DFT results

## InGe3Te in R-3m, #166, carriers: both
HSE results
HSE06 minimum direct VB1–VB2 splitting near the VBM: 0.17 eV
HSE06-calculated contrast of electron vs. hole directions: 100.0
average effective mass of the heavier carrier (HSE06): 0.23 m₀

## AlGeO3 in P-31m, #162, carriers: both
HSE results
HSE06 minimum direct VB1–VB2 splitting near the VBM: 0.97 eV

## TlSn2Br5 in I4/mcm, carriers: holes
HSE results
HSE06 minimum direct VB1–VB2 splitting near the VBM: 0.04 eV

## Pb2CdS3 in P-3m1, #164, carriers: both
HSE results
HSE06 minimum direct VB1–VB2 splitting near the VBM: 1.56 eV
average effective mass of the heavier carrier (HSE06): 0.38 m₀

## ThTeSe2 in P21/m, #11, carriers: both
HSE results
HSE06 minimum direct VB1–VB2 splitting near the VBM: 0.40 eV
HSE06-calculated contrast of electron vs. hole directions: 51.8
average effective mass of the heavier carrier (HSE06): 0.89 m₀

## Ca3PbS4 in I4/mmm, #139, carriers: both
HSE results
HSE06 minimum direct VB1–VB2 splitting near the VBM: 1.86 eV

## SiC in Pbca, #61, carriers: both
HSE results
HSE06 minimum direct VB1–VB2 splitting near the VBM: 0.19 eV

## tetragonal perovskite TiSnO3
HSE results
remark: or more
HSE06 minimum direct VB1–VB2 splitting near the VBM: 3.00 eV